Computed values

compound  space group  system  functional  cobalt heat of solution [eV]  enthalpy of solution of Co at saturation [eV]  ΔV per Co atom [Å3]
triclinic Ni7PdSi8  P-1  isolated Co impurity  r2SCAN meta-GGA  -1.13  0.14  -7.0
monoclinic MgSi  P21/m  isolated Co impurity  r2SCAN meta-GGA  0.18  1.39  -3.2